fluorinated monoclinic ZrO2(001) with 7.5 bridging F per nm², recoil ejection of ZrF from the surface, outward normal kick, whole ZrF moiety with shared ligands, anchored by 4 Zr-O, 1 Zr-F and 1 F-Zr bonds, Zr 1.14 Å below the highest atom, 1.07 nm² cell, 0 K | r2SCAN molecular dynamics (remark: not checked against measurements; may be off, as the trajectory didn't conserve energy well) | estimated outward kinetic energy of the ejected ZrF2O after a recoil of 12.28 eV: 0.27 eV